Computed values

trigonal HgCd3S2Te2 [No. 156] | LDA | lowest optical phonon frequency at Γ (imaginary shown as negative) 18.74 cm^-1
Sr2PtAl [R3m] | optB88-vdW | lowest optical phonon frequency at Γ (imaginary shown as negative) 71.39 cm^-1
tetragonal Na2FrAsO4 [No. 121] | r2SCAN+D3(BJ) | lowest optical phonon frequency at Γ (imaginary shown as negative) 69.21 cm^-1 | orientationally averaged electronic relative permittivity εr,∞ 2.727 | isotropically averaged refractive index n(λ → ∞) 1.651 | birefringence Δn (ne − no) 0.007
hexagonal ZnKP [No. 194], on the lattice of RbZnP | MACE-MPA-0 (machine-learned potential) | lowest optical phonon frequency at Γ (imaginary shown as negative) 38.83 cm^-1
hexagonal NbBe2 [No. 191] | HISS | lowest optical phonon frequency at Γ (imaginary shown as negative) 440.6 cm^-1
trigonal Al3GaSbAs3 [No. 156] | GGA-PBEsol | lowest optical phonon frequency at Γ (imaginary shown as negative) 44.19 cm^-1
hexagonal AlGaScN3 [No. 186] | GGA-PBEsol | lowest optical phonon frequency at Γ (imaginary shown as negative) 62.15 cm^-1 | orientationally averaged electronic relative permittivity εr,∞ 5.923 | orientation-averaged phonon thermal conductivity at 300 K 63.44 W/m-K | κL (⊥ c, 300 K) 79.52 W/m-K | κph ∥ c at 300 K 31.25 W/m-K | κl,avg (300 K, no isotope scattering) 65.15 W/m-K
KLi2F3 [Immm], +1.6% biaxial strain in the (010) plane, other dimensions held | GGA-PBEsol | lowest optical phonon frequency at Γ (imaginary shown as negative) 116.0 cm^-1